* NH* → H* + N* on NH-precovered Mo(110) (7.1 NH/nm²), 1.12 nm² cell: harmonic transition-state theory on rev-vdW-DF2 (remark: this method missed its lab check on clean surfaces' barriers; the layer has a lower arrangement that the search missed; the layer rearranges into a higher form than its reference, and a lower one may exist; the search may have missed a lower arrangement of the layer) log10 of the reverse reaction rate per site in s⁻¹ at unit coverages and 300 °C 0.0